First-principles data

## 3C-SiC, F_C defect, q = +3, defect density 1×10²⁰ cm⁻³, without phonon-carrier scattering
r2SCAN + T-matrix and Boltzmann transport results
remark: this method missed its lab check on dopants that give free carriers; the defect's scattering is probably a little low; rough, as a distortion around the defect is nearly unstable
lattice thermal conductivity at 300 K (with only the defect's force-constant change): 224 W/(m K)